Simulation summary

| Compound | System | Theory | Remark | Average metal–nitrogen bond distance for N bonded to 4 cations on the side with the lower vacuum level [angstrom] | Average Bader charge QB of nitrogen with 4 neighbouring cations at the face where the vacuum level is lower [e] |
|---|---|---|---|---|---|
| free-standing (101) slab of tetragonal (P42/nmc) Hf₀.₅Zr₀.₅O₂ with 5 cation layers | indexed on a 3.6 × 3.6 × 5.2 Å cell, Hf and Zr in alternate planes, with 1 × (3 O replaced by 2 N) on each face per 45 Å² cell | r²SCAN+rVV10 | not checked against measurements; it may have no barrier to the lower form; only metastable | 2.14 | -1.70 |